Within transition-state theory on r2SCAN+rVV10, the reaction O-H* + Ru(EtCp)2 → O-Ru(EtCp)* + EtCpH (Ru(EtCp)2 = bis(ethylcyclopentadienyl)ruthenium) at a full inhibitor layer of tris(dimethylamino)(methyl)silane (bound by SiMe(NMe2)3 + H* → SiC5H15N2* + C2H7N; 0.7 per nm²) on methylated a-SiO2 slab modeling SiOCH, bearing 2.8 Si-CH3 groups and 1.4 OH groups per nm² (supercell area 1.45 nm², p_gas = 10 Pa) (remark: not checked against measurements; one patch of a glass that a learned potential made; the slab may have a lower form; with estimated vibrations) is found to have an Arrhenius activation energy of the surface reaction starting from the adsorbed state at 250 °C of 2.33 eV, a log10(A / s⁻¹) for the reaction from the adsorbed state at 250 °C of 13.2, a common logarithm of the forward reaction rate coefficient (per second, from the adsorbed state) at 250 °C of -9.3, a log10(k_−1/s⁻¹) for the reverse step at 250 °C of 7.8, an Arrhenius activation energy for desorption of the gaseous product at 250 °C of 1.39 eV and a log10 of the prefactor of desorption of the gaseous product in s⁻¹ at 250 °C of 19.2.